Calculated properties

formula & symmetry & case & theory & remark & result \\
\hline
Co(CO)3(NO)* dissociation to Co(CO)3* and NO* on Al–Co-terminated CoAl(110) with an adlayer of 14.3 Al atoms nm⁻² & - & 0.91 nm² cell & r2SCAN+rVV10//rev-vdW-DF2 & the same calculation in rev-vdW-DF2 missed its lab check on clean surfaces' barriers; the surface itself rearranges; the layer rearranges into a lower form than its reference; an adsorbed state may be short-lived; only an estimate, as no saddle converged; the slab's lower magnetic state isn't used & ETS − EIS, with the adsorbed reactant as initial state 0.43 eV \\
Ti at the Ir Σ3 (112)[1-10] symmetric tilt GB (fcc) & - & one solute atom per 0.72 nm² & DFT (PBEsol) & only its sign in r2SCAN was checked against measurements & Δ(2γ_int) per solute atom in the Rice-Wang model, solute at its most stable site on either fracture surface (negative = embrittling) -0.35 eV \\
cubic ordered Mg0.25Zn0.75Se & P-43m & gadolinium substituting for magnesium, an ordered alloy & r2SCAN with HSE06 band edges & this method missed its lab check & maximum stable charge state 1 e; q_min (lowest stable charge state) 0.00 e \\
bare (11-20) face of AlN & - & neutral Ca atom on Al's site, 1.07 nm² cell & r2SCAN+rVV10 & charges from the smooth valence density & Bader charge of the Ca atom (in the fifth atomic layer) 1.41 e \\
wurtzite ZnO & P63mc & Br on O's site, charge +1, no free-carrier scattering, 1e20 defects/cm³, averaged over directions & PBEsol (partly with r2SCAN force constants) + T-matrix and Boltzmann transport & the same calculation in r2SCAN missed its lab check on dopants that give free carriers; the defect's scattering is probably a little low & 200 K lattice thermal conductivity 42.7 W/(m K); 400 K lattice thermal conductivity 22.0 W/(m K); 600 K lattice thermal conductivity 14.5 W/(m K) \\
an adlayer of atomic F on Rh(100) & - & 1.16 nm² cell & rev-vdW-DF2 & a forced packing, past saturation & average formation energy per adsorbate at a coverage of 18.9 nm⁻², relative to gas-phase F2 -1.90 eV \\
silanol-terminated SiO2 (α-cristobalite, (101) face) with 4.9 single ≡Si–OH sites per nm² & - & Hf atom (in C8H20HfN2; bonded to 2 N, and to 2 O of the surface) of the adsorbed product of the step O-Hf(NEt2)3* + H → O-Hf(NEt2)2* + HNEt2 (earlier: Hf(NEt2)4 binds at O-H and loses NEt2 as HNEt2), coverage 0.61 per nm² & HSE06 ΔSCF on r2SCAN+rVV10 geometries & its lab check passed, but had no case like this; its calibration, in a metal, may not carry over; the product may have lower forms; about the mean of a spin-split line; less sure for a transition metal in a compound & binding energy Eb of the hafnium 4f7/2 level with respect to the vacuum level of the surface without adsorbates (calibrated to one measured line) 20.39 eV \\
surface reaction Al(CH3O)(CH3)* → Al(CH3O)* + CH3* over Al-terminated D0_23-ZrAl3(110) & - & - & RPBE//rev-vdW-DF2 & this method puts whole depositions too far uphill & energy of reaction with all species adsorbed separately 0.78 eV \\
am-InGaZnO4 & - & Zn atom (bonded to 4 O; 2.96 Å from the defect) at an O vacancy holding one H (charge -1; as H on metal; the missing O was bonded to 2 Ga and 1 Zn; nearest metals Ga at 1.4 Å, Zn at 1.9 Å, Ga at 2.3 Å, Ga at 3.0 Å and Zn at 3.4 Å) & HSE06 on r2SCAN geometries & such values missed their lab check; a learned potential made the glass; it may ionize in a larger cell; metals trap two of the electrons, and in HSE06 such forms are almost never as stable as charge +1 & C_Q (e²qQ/h) of ⁶⁷Zn 18.9 MHz \\
AbC BaC-stacked ZrSSe on PtSe2, with ZrSSe ordered Se-Zr-S from the bottom & - & sites lettered from the bottom, anions in capitals, strained to a common lattice & rev-vdW-DF2 with spin-orbit coupling & not checked against measurements & valence band edge Ev relative to the upper vacuum level (at fractional position 0.21 along the line from Γ to K) -5.632 eV; VBM weight on layer 1 from the bottom 84 %; VBM weight on layer 2 from the bottom 16 %; conduction band minimum at M relative to the top vacuum level -5.358 eV; layer-projected weight of the conduction band minimum (CBM) on layer 1 from the bottom 1 %; layer-projected weight of the conduction band minimum (CBM) on layer 2 from the bottom 99 % \\
product complex of the gas-phase protolysis Nb((CH3)3CN)(N(CH3)2)3 + (CH3)2NNH2 → Nb(CH3N(CH3)NH)((CH3)3CN)(N(CH3)2)2 + HN(CH3)2 & - & singlet & PW6B95-D3(BJ)//ωB97X-D3(BJ) & not checked against measurements & ΔH(298 K) relative to separated reactants -55.5 kJ/mol \\
hydroxylated m-ZrO2(-111) at a bridging OH coverage of 4.5 nm⁻² & - & surface O atom (bonded to 3 Zr, and to P of the adsorbate; 0.6 Å below the adsorbate-free surface's top heavy atom) beside reacted PCl3 (split into ClP (on O) and 2 × Cl (on Zr)), coverage 0.75 per nm² & r2SCAN ΔSCF on r2SCAN+rVV10 geometries & its lab check passed, but had no case like this; other products may be lower & binding energy Eb of the oxygen 1s level with respect to the vacuum level of the surface without adsorbates (calibrated to one measured line) 536.44 eV; oxygen 1s core-electron binding energy shift (ΔCEBE) from the same level in the substrate 1.78 eV; O 1s initial-state shift vs. the substrate line 1.36 eV; relaxation contribution to the O 1s chemical shift with respect to the substrate peak 0.42 eV \\
monoclinic HfO2 & P21/c & S on O's site next to a vacancy of O, on the O site with 3 Hf neighbours at a mean 2.08 Å and the O site with 3 Hf neighbours at a mean 2.08 Å, net spin 1 μB at charge +3 and 0 μB at charge +2, in a metastable form at charge +3 & HSE06 hybrid DFT & it has rearranged away from the named sites; one charge is never the lowest (negative U); the carrier changes its orbital on the way; the host also self-traps holes; from an extrapolated curve; such barriers missed their lab check, and real ones can be far lower & classical barrier to hole trapping by the defect in charge state +2, from configuration-coordinate curves 0.02 eV \\
a-GaZnO (Ga:Zn = 1:1) & - & Ga atom (bonded to 4 O; 3.68 Å from the defect) at an O vacancy (charge +2; the missing O was bonded to 2 Ga and 1 Zn; nearest metals Ga at 3.0 Å, Zn at 3.0 Å, Ga at 3.0 Å, Ga at 3.0 Å and Ga at 3.7 Å) & r2SCAN meta-GGA & not checked against measurements; a learned potential made the glass; includes a lasting rearrangement of the glass; without the cell's charged background, about 0.2 eV higher per unit of positive charge; with the core hole its sign may differ & initial-state ΔBE(Ga 1s) vs. the Ga mean in the defect-free film -0.11 eV; initial-state contribution to the Ga 1s binding energy shift, referenced to the same atom with no defect present 0.08 eV \\
exit-channel complex of the gas-phase HfI4 + In(CH3)3 → Hf(CH3)I3 + In(CH3)2I ligand exchange & - & singlet & PW6B95-D3(BJ)//ωB97X-D3(BJ) & not checked against measurements & ΔH(298 K) relative to separated reactants -83.1 kJ/mol \\
tetragonal HfO4Si & I41/amd & phosphorus substituting for silicon next to aluminum substituting for silicon, charge -1, spin 1/2, about C1 symmetry & HSE06 hybrid DFT & this charge is never the stable one & spin population summed over all Al atoms 0.00 electrons; spin population summed over all Hf atoms 0.04 electrons; spin population summed over all O atoms 0.47 electrons; spin population summed over all P atoms 0.48 electrons; spin population summed over all Si atoms 0.01 electrons \\